Computed values

| formula | space group | case | theory | remark | result |
|---|---|---|---|---|---|
| K2FeF5·H2O | No. 15 | - | r2SCAN+U | has imaginary modes; without LO-TO splitting | highest Γ-point phonon frequency 3268 1/cm |
| Ag2HfTeO6 | No. 146 | electrons in the conduction band | HSE06 + SOC | - | thermoelectric power at 600 K and a carrier density of 1e+18 cm⁻³ -460 uV/K; thermoelectric power at 600 K and a carrier density of 1e+19 cm⁻³ -266 uV/K; thermoelectric power at 600 K and a carrier density of 1e+20 cm⁻³ -102 uV/K |